| compound | space group | theory | result |
|---|---|---|---|
| YbAg₂ | I4/mmm | DFT-r2SCAN | plasma frequency 3.79 eV; Fermi-surface rms average of vF 3.46 ×10⁵ m/s; figure of merit ρ0λ 15.1 ×10⁻¹⁶ Ω m²; plasma frequency along the direction where it is lowest 3.78 eV; largest principal plasma frequency 3.81 eV; ρ0λ along the best axis 13.3 ×10⁻¹⁶ Ω m² |
| Ta₅Ga₂C₃ | R3̄m | DFT-r2SCAN | plasma frequency 3.25 eV; Fermi-surface rms average of vF 5.13 ×10⁵ m/s; figure of merit ρ0λ 26.9 ×10⁻¹⁶ Ω m²; plasma frequency along the direction where it is lowest 1.57 eV; largest principal plasma frequency 3.82 eV; ρ0λ along the best axis 20.0 ×10⁻¹⁶ Ω m² |
| CaLa₂Cu₄Si₄ | Immm | DFT-r2SCAN | plasma frequency 3.16 eV; Fermi-surface rms average of vF 4.24 ×10⁵ m/s; figure of merit ρ0λ 23.2 ×10⁻¹⁶ Ω m²; plasma frequency along the direction where it is lowest 2.20 eV; largest principal plasma frequency 3.89 eV; ρ0λ along the best axis 17.1 ×10⁻¹⁶ Ω m² |
| Y3Ru3Zn | Cmcm | DFT-r2SCAN | plasma frequency 3.02 eV; Fermi-surface rms average of vF 3.30 ×10⁵ m/s; figure of merit ρ0λ 20.1 ×10⁻¹⁶ Ω m²; plasma frequency along the direction where it is lowest 2.77 eV; largest principal plasma frequency 3.42 eV; ρ0λ along the best axis 17.6 ×10⁻¹⁶ Ω m² |
| La₂NSe | R3m | DFT-r2SCAN | plasma frequency 1.72 eV; Fermi-surface rms average of vF 3.19 ×10⁵ m/s; figure of merit ρ0λ 54.6 ×10⁻¹⁶ Ω m²; plasma frequency along the direction where it is lowest 1.30 eV; largest principal plasma frequency 1.90 eV; ρ0λ along the best axis 45.1 ×10⁻¹⁶ Ω m² |
| YPtIn₆ | P4/mmm | DFT-r2SCAN | plasma frequency 4.08 eV; Fermi-surface rms average of vF 8.44 ×10⁵ m/s; figure of merit ρ0λ 26.8 ×10⁻¹⁶ Ω m²; plasma frequency along the direction where it is lowest 3.42 eV; largest principal plasma frequency 4.37 eV; ρ0λ along the best axis 24.7 ×10⁻¹⁶ Ω m² |
| ErNiGe₂ | Immm | DFT-r2SCAN | plasma frequency 3.99 eV; Fermi-surface rms average of vF 5.41 ×10⁵ m/s; figure of merit ρ0λ 17.9 ×10⁻¹⁶ Ω m²; plasma frequency along the direction where it is lowest 2.85 eV; largest principal plasma frequency 4.58 eV; ρ0λ along the best axis 13.8 ×10⁻¹⁶ Ω m² |
| Ba5Ga2Al3Sn | P-6m2 | DFT-r2SCAN | plasma frequency 2.10 eV; Fermi-surface rms average of vF 5.01 ×10⁵ m/s; figure of merit ρ0λ 58.9 ×10⁻¹⁶ Ω m²; plasma frequency along the direction where it is lowest 1.65 eV; largest principal plasma frequency 2.30 eV; ρ0λ along the best axis 50.9 ×10⁻¹⁶ Ω m² |
| Cu₃P₂S₈ | P3̄m1 | r2SCAN+rVV10 | plasma frequency 0.17 eV; Fermi-surface rms average of vF 1.03 ×10⁵ m/s; plasma frequency along the direction where it is lowest 0.16 eV; largest principal plasma frequency 0.18 eV; transport spin polarization Pt 1 % |
| La4YAg | P4/mmm | DFT-r2SCAN | plasma frequency 3.16 eV; Fermi-surface rms average of vF 3.65 ×10⁵ m/s; figure of merit ρ0λ 19.1 ×10⁻¹⁶ Ω m²; plasma frequency along the direction where it is lowest 1.90 eV; largest principal plasma frequency 3.63 eV; ρ0λ along the best axis 14.6 ×10⁻¹⁶ Ω m² |
| Sr₂Pd₄Ga₃Al | P4̄m2 | DFT-r2SCAN | plasma frequency 4.98 eV; Fermi-surface rms average of vF 6.18 ×10⁵ m/s; figure of merit ρ0λ 13.0 ×10⁻¹⁶ Ω m²; plasma frequency along the direction where it is lowest 3.81 eV; largest principal plasma frequency 5.47 eV; ρ0λ along the best axis 10.5 ×10⁻¹⁶ Ω m² |
| HfZr2Co2 | P4/mbm | DFT-r2SCAN | plasma frequency 2.63 eV; Fermi-surface rms average of vF 1.98 ×10⁵ m/s; figure of merit ρ0λ 15.3 ×10⁻¹⁶ Ω m²; plasma frequency along the direction where it is lowest 2.06 eV; largest principal plasma frequency 3.51 eV; ρ0λ along the best axis 8.86 ×10⁻¹⁶ Ω m² |